compound  symmetry  case  functional  remark  result
sphalerite-type cadmium(II) telluride  -  cobalt at the cadmium position (CoCd), lowest-energy configuration for each charge state  r2SCAN meta-GGA  not checked against measurements  isotropic principal value of the elastic dipole (positive if it expands the crystal) (charge 0) -4.8 eV
single Rh atom adsorbed at the B step edge (triangular microfacet) of Au(111)  -  -  GGA-PBEsol  the same calculation in r2SCAN+rVV10 missed its lab check on barriers; the adatom is metastable, as it's lower once it enters or rearranges the surface; functionals disagree on its spin  hopping barrier on the upper terrace 0.139 eV; hopping barrier along the step's foot 0.602 eV; barrier for descending the step by a hop, from its upper edge 0.809 eV; Ehrlich-Schwoebel barrier by a hop (descent saddle less terrace saddle) 0.513 eV; barrier for descending the step by exchange, from its upper edge 0.167 eV; Ehrlich-Schwoebel barrier by exchange (descent saddle less terrace saddle) -0.129 eV
amorphous SiO2 terminated with 2.1 OSiMe3 and 2.1 OH per nm²  -  surface Si atom (bonded to O and 2 C, and to O of the adsorbate; 1.8 Å below the adsorbate-free surface's top heavy atom) beside reacted MeCHO (turned into C3H7O (with CH3 from the slab, on Si)), adsorbed at an areal density of 0.69/nm²  r²SCAN ΔSCF on r²SCAN+rVV10 geometries  its lab check passed, but had no case like this; one small patch, and a learned potential made the glass; the surface is metastable, as it has a lower form; other products may be lower  core-level Si 2p3/2 binding energy (from the vacuum level of the adsorbate-free surface, calibrated to one measured line) 106.18 eV; core-level Si 2p3/2 binding-energy shift (relative to the substrate's own line) -2.21 eV; initial-state part of the Si 2p3/2 shift (relative to the substrate's own line) -1.96 eV; final-state (screening) part of the Si 2p3/2 shift (relative to the substrate's own line) -0.25 eV
indium monophosphide  F-43m  ordered alloy with Mg on 1 of 8 In sites, cell formula In7MgP8, SG F-43m, charge 0, shear plane (111), shear direction [11-2], other σij = 0  r2SCAN meta-GGA  on a k-mesh that may miss the band edges  calculated band gap (from the highest filled to the lowest empty level, so zero if the guest adds carriers, at 0% shear strain) 0.00 eV; calculated band gap (from the highest filled to the lowest empty level, so zero if the guest adds carriers, at 1.4% shear strain) 0.00 eV; calculated band gap (from the highest filled to the lowest empty level, so zero if the guest adds carriers, at 3.5% shear strain) 0.00 eV; calculated band gap (from the highest filled to the lowest empty level, so zero if the guest adds carriers, at 7% shear strain) 0.00 eV; calculated band gap (from the highest filled to the lowest empty level, so zero if the guest adds carriers, at 10.5% shear strain) 0.00 eV; calculated band gap (from the highest filled to the lowest empty level, so zero if the guest adds carriers, at 14% shear strain) 0.00 eV
gaseous 1,3-C4H6  -  name: 1,3-butadiene  binary-encounter-Bethe (BEB) theory on G0W0 levels//ωB97X-D3(BJ)  not checked against measurements  electron energy at the peak of the ionization cross section 72 eV
the gas-phase dissociative ionization e⁻ + Pt(CO)2(PMe3) → Pt(CO)(PMe3) + CO⁺ + 2 e⁻  -  -  r²SCAN-D4//ωB97X-D3(BJ)  not checked against measurements  thermochemical threshold energy at 0 K 15.10 eV
amorphous oxide of Ga and Zn in the atomic ratio 2:1  -  O atom (neighbours Ga at 1.83 Å (which has 4 O), Ga at 1.85 Å (4 O), Zn at 1.97 Å (4 O)), sample 5, generated by quenching, no defect introduced  r2SCAN meta-GGA  not checked against measurements; a learned potential made the glass  initial-state O 1s binding-energy shift (relative to its element's mean in the defect-free film) 0.06 eV
decomposition of surface-bound HCN to surface-bound CN and hydrogen adatom on Rh(100)  -  -  r²SCAN+rVV10//rev-vdW-DF2  the same calculation in rev-vdW-DF2 missed its lab check  activation barrier from the adsorbed reactant 0.55 eV; energy of the transition state relative to the gas-phase reactant -1.91 eV
a-In–Ga–Zn–O with cation ratio In:Ga:Zn = 5:1:3  -  In atom (bonded to 5 O and 1 H; to 6 O without the defect; 1.99 Å from the defect) at an O vacancy holding two H (charge 0; as two H on metals; the missing O was bonded to 2 In, 1 Ga and 1 Zn; nearest metals Zn at 2.1 Å, Ga at 2.1 Å, In at 2.2 Å, In at 2.3 Å and In at 3.4 Å)  HSE06 on r²SCAN geometries  such values missed their lab check, which had only other elements; a learned potential made the glass; the sign means little, as η is near 1  quadrupole coupling C_Q of ¹¹⁵In 161 MHz
rock salt AlN with Ga on 12.5% of the cation sites and Lu on 12.5% of the cation sites  -  stress-free, one quasi-random Al36Ga6Lu6N48 cell  r2SCAN meta-GGA  not checked against measurements  lattice constant a 4.179 Å
bare GaN(10-10)  -  ordered monolayer of the thiol C10H5F17S (R-SH → RS* + H*, R = 1H,1H,2H,2H-perfluorodecyl, H* on a surface anion)  BEEF-vdW on rev-vdW-DF2 geometries  not checked against measurements; a small difference, which magnifies errors  reaction energy per added molecule (on going from 2.03 to 2.43 per nm², negative if favourable) -3.9 eV; reaction energy per added molecule (on going from 2.43 to 3.04 per nm², negative if favourable) -3.5 eV
platinum dialuminide  Fm-3m  fluorite type, confining pressure 8 GPa, shear on (001) toward [110], other stresses free to relax, stress and strain taken from the pressurized cell  r2SCAN meta-GGA  -  strain enthalpy (at 1.4% shear strain) 0.5 meV/atom; strain enthalpy (at 3.5% shear strain) 3.1 meV/atom; strain enthalpy (at 7% shear strain) 12.2 meV/atom
periodic bulk crystal of GaF3  R-3c  etch reaction GaF3(s) + 3 Htfac(g) → Ga(tfac)3(g) + 3 HF(g) (tfac = trifluoroacetylacetonate)  rev-vdW-DF2//r²SCAN+rVV10  only r2SCAN+rVV10 has a lab check's verdict  overall reaction energy per atom removed 1.20 eV
elemental silicon-I  -  complex formed by a single vacancy and sulfur on a lattice site (VSi–SSi), lowest-energy configuration for each charge state  r2SCAN meta-GGA  -  lowest principal value of the elastic dipole (positive if it expands the crystal) (charge -1, Fermi level at the valence band top) -19.4 eV; middle principal value of the elastic dipole (positive if it expands the crystal) (charge -1, Fermi level at the valence band top) -8.8 eV; highest principal value of the elastic dipole (positive if it expands the crystal) (charge -1, Fermi level at the valence band top) -4.6 eV
added Ni atom in a-ZnSnO3  -  EF − E_VBM = Eg/2  PBEsol on r²SCAN geometries  not checked against measurements; a learned potential made the glass  most stable charge state 2 e
amorphous oxide of In and Zn in the atomic ratio 5:1  -  Zn atom (bonded to 5 O; 2.46 Å from the defect) at an O vacancy holding two H (charge +2; as one H on metal and a hydroxyl; the missing O was bonded to 2 In and 1 Zn; nearest metals Zn at 1.8 Å, In at 2.2 Å, In at 2.5 Å, In at 3.4 Å and In at 3.4 Å)  r2SCAN meta-GGA  such values missed their lab check; a learned potential made the glass  quadrupole coupling C_Q of ⁶⁷Zn -35.2 MHz; field-gradient asymmetry η 0.48
reaction Si3H8* → SiH3SiH2SiH2* + H* on Si-terminated MnP-type RhSi(011) (axes b < a < c) precovered with 4.4 PF3 per nm²  -  surface cell area 1.58 nm²  optB88-vdW//rev-vdW-DF2  the same calculation in rev-vdW-DF2 missed its lab check on clean surfaces' barriers; the saddle has no imaginary mode on a rigid slab; the clean surface was searched harder than the layer; it binds differently on the clean surface  energy of the transition state less that on the clean surface, both relative to the gas 0.45 eV
step CH3OH* + Cl* → CH3O* + HCl* on Ru(0001) with a preadsorbed Cl coverage of 5.9 nm⁻²  -  surface cell area 1.02 nm²  harmonic transition-state theory on r²SCAN+rVV10//rev-vdW-DF2  the same calculation in rev-vdW-DF2 missed its lab check on clean surfaces' barriers; the saddle has no imaginary mode on a rigid slab; the barrier may be too low, as DFT didn't follow the whole path; DFT didn't follow the whole path; the saddle is mainly another motion than the bond's breaking  log10 of the forward rate constant in s⁻¹ (200 °C, per site at unit coverages) -5.8; log10 of the forward rate constant in s⁻¹ (300 °C, per site at unit coverages) -2.7; log10 of the forward rate constant in s⁻¹ (400 °C, per site at unit coverages) -0.5; log10 of the backward rate constant in s⁻¹ (300 °C, per site at unit coverages) 5.9
gas-phase protolysis Cu(dmap)2 + HCOOH → Cu(HCOO)(dmap) + Hdmap  -  Hdmap: 1-dimethylamino-2-propanol, dmap: 1-dimethylamino-2-propoxide  ωB97X-D3(BJ)  -  Cu-O distance (reacting bond in the first reactant) 1.88 Å; Cu-O Mayer bond order (reacting bond in the first reactant) 1.17; Hirshfeld charge on the Cu in the first reactant 0.57 e; H-O distance (reacting bond in the second reactant) 0.97 Å; H-O Mayer bond order (reacting bond in the second reactant) 0.95
A-lanthanum sesquioxide  -  complex formed by zirconium at the lanthanum position and silicon at the lanthanum position (ZrLa–SiLa), charge +1, spin 1/2, about Cs symmetry, nucleus: Zr with 5 O at 2.04 to 2.45 Å and 1 Si at 3.09 Å, part of the defect and with the most spin  HSE06 hybrid DFT  hardly checked against measurements for such a metal; this charge is never the stable one; the orbital term is left out, and may be large; the isotropic part lacks core polarization  axial ⁹¹Zr hyperfine coupling b (A∥ = a + 2b) -3.84 MHz
SiH2I2 adsorbed on Si-terminated IrSi(011) (axes b < a < c) precovered with 4.4 PF3 per nm²  -  surface cell area 1.57 nm²  optB88-vdW//rev-vdW-DF2  the same calculation in rev-vdW-DF2 missed its lab check on clean surfaces  adsorption energy (negative if bound) -0.53 eV
the aqueous equilibrium [Hf(OH)4(H2O)2] + C3H7NO3 ⇌ [Hf(C3H6NO3)(OH)3(H2O)] + 2 H2O  -  ligand, in any protonation state: L-serinate  ωB97M-V/SMD//B3LYP-D4 with 12 explicit outer waters  not checked against measurements, and ωB97M-V/SMD's mean absolute error on binding constants is 2.5 log units  log10 of the equilibrium constant at 25 °C 4.9; standard Gibbs energy of reaction at 25 °C -27.9 kJ/mol
cyclo[C(CHO)CHCHCHCH]* → cyclo[C(CO)CHCHCHCH]* + H* on Pt(111)  -  -  r²SCAN+rVV10//rev-vdW-DF2  the same calculation in rev-vdW-DF2 missed its lab check  activation barrier from the adsorbed reactant 0.57 eV
a-SiO2/a-InGaZnO4 stack  -  O atom (bonded to 1 H at 0.98 Å, 2 Zn at 2.04 to 2.06 Å and 1 In at 2.22 Å; bonded to the added H; 5.1 Å into the amorphous InGaZnO4 from the other interface) at an O vacancy with added 2 H (charge +4; 6.0 Å into the amorphous InGaZnO4 from the interface) in a stack  r²SCAN ΔSCF on HSE06 geometries  atoms' shifts narrowly missed their lab check; one small model of the interface; includes a wider rearrangement of the stack; an unsure alignment; the passivant doesn't stay bonded at the defect  core-level O 1s binding-energy shift (relative to the same atom without the defect) 2.40 eV